Simulation summary

LDA predicts that Hf2B [R-3m, #166] has a DOS near EF (about ±0.2 eV) of 0.508 states/eV per atom.